Calculated properties

According to at 0 K, r2SCAN, wurtzite aluminum nitride in P63mc has a max. clamped EO coefficient rij of 2.39 pm/V, a maximum n³r (clamped) of 21.6 pm/V and a best-direction ratio of clamped n³r to the dielectric constant along the field of 2.37 pm/V. According to at 0 K, r2SCAN, SrNbO3F in Cmc21 has a max. clamped EO coefficient rij of 22.04 pm/V, a n³r^S in the optimum orientation of 166.1 pm/V and a maximum clamped n³r/ε (ε along the applied field) of 7.62 pm/V. According to at 0 K, r2SCAN, WSb2O6 in P21 has a max. clamped EO coefficient rij of 12.91 pm/V, a n³r^S in the optimum orientation of 149.1 pm/V and a maximum clamped n³r/ε (ε along the applied field) of 6.86 pm/V. At the at 0 K, r2SCAN level, SrPH in R3m shows a max. clamped EO coefficient rij of 4.08 pm/V, a best-direction ratio of clamped n³r to the dielectric constant along the field of 4.93 pm/V and a maximum n³r (clamped) of 58.2 pm/V.